| compound | system | functional | remark | result |
|---|---|---|---|---|
| amorphous InGaZnO4 of low density (5.53 g/cm³) | Ga atom (neighbours O at 1.80, 1.82 and 1.84 Å; H at 1.63 Å; nearest metal Zn at 2.93 Å; 1.58 Å from the defect) at an O vacancy holding one H (charge -1; as H on metal; the missing O was bonded to 1 In and 2 Ga; nearest metals Ga at 1.6 Å, In at 2.1 Å, Ga at 2.5 Å, Zn at 3.4 Å and In at 3.5 Å) | r²SCAN ΔSCF | not checked against measurements; a learned potential made the glass; metals trap two of the electrons, and in HSE06 such forms are almost never as stable as charge +1; includes a lasting rearrangement of the glass; without the cell's charged background, about 0.2 eV higher per unit of positive charge | Ga 2p core-level shift (CLS) from the mean Ga binding energy in the pristine film -0.40 eV |
| pristine Ir(111) | N atom (bonded to N) of intact adsorbed N2, adsorbate coverage of 0.98 per nm² | PBEsol ΔSCF on r²SCAN+rVV10 geometries | - | N 1s binding energy (referenced to the Fermi level, calibrated to one measured line) 398.92 eV |
| gaseous NiOCl | name: chlorooxonickel | ωB97M-V//ωB97X-D3(BJ) | - | ground-state 2S + 1 value 4 |
| amorphous Ga-Zn oxide (Ga:Zn = 1:5) | Zn atom (bonded to 4 O; 3.88 Å from the defect) at interstitial H (charge -1; as H on metal; nearest metals Zn at 1.6 Å, Zn at 2.7 Å, Zn at 2.8 Å, Zn at 3.0 Å and Zn at 3.2 Å) | LAK on r²SCAN geometries | such values missed their lab check; a learned potential made the glass; usually not the lowest form at this charge; includes a lasting rearrangement of the glass | ⁶⁷Zn quadrupolar coupling constant C_Q 15.7 MHz |
| h-BN-like AlN with 16.7% Y substitution on the cation sublattice, layers constrained to be planar | in-plane cell vectors of the wurtzite phase's (0001) plane scaled by +2% biaxial strain, one special quasi-random Al40Y8N48 cell | DFT (LDA) | not checked against measurements | a 3.270 Å; c-axis length 4.468 Å |
| non-crystalline In–Ga–Zn oxide with [In]:[Ga]:[Zn] = 4:2:3 | In atom (bonded to 6 O; 2.50 Å from the defect) at interstitial H (charge -1; as a hydroxyl; nearest metals Zn at 2.5 Å, In at 2.5 Å, In at 2.5 Å, In at 2.7 Å and Zn at 2.9 Å) | DFT (r2SCAN) | such values missed their lab check, which had only other elements; a learned potential made the glass; it may ionize in a larger cell; metals trap two of the electrons, and in HSE06 such forms are almost never as stable as charge +1 | C_Q (e²qQ/h) of ¹¹⁵In -228 MHz; quadrupolar asymmetry parameter ηQ 0.59 |
| S-substitutional N in freestanding ML 1T-HfS2 | - | dielectric-dependent range-separated hybrid r²SCAN | depends on the cell's size; such values missed their lab check | (0/+) charge transition level above the VBM 0.36 eV; (0/+) charge transition level below the CBM 2.70 eV; absolute (+1/0) transition level (vacuum level = 0) -7.14 eV |
| gaseous BiH2 | name: bismuth dihydride | ωB97M-V//ωB97X-D3(BJ) | - | Bi 6p weight in the hole orbital created by vertical ionization 99 %; rms radius of the hole orbital for vertical ionization 1.7 Å |